DFT results

Q: What does r²SCAN give for Sr2GaSbP in P21/m?
A: The formation enthalpy is -0.98 eV atom⁻¹.

Task: estimate the rev-vdW-DF2 result for a Zr_Sb center in famatinite Cu3S4Sb (1 out of 4).
Answer: DOS within ~0.4 eV of EF 0.405 states/eV per atom

Task: estimate the HSE06 result for La2AsSb in R-3m.
Answer: DOS within ~0.4 eV of EF 0.086 states/eV per atom

Q: What does GGA-PBEsol give for RuNi4 in I4/m?
A: The elastic tensor component C33 is 344.0 GPa, the elastic tensor component C44 is 166.2 GPa, the Poisson's ratio (Hill) is 0.303, the longitudinal wave speed cL in a polycrystal is 6.375 km s⁻¹, the S-wave velocity of the polycrystalline material is 3.391 km s⁻¹ and the elastic-constant Debye temperature TD is 508.1 K.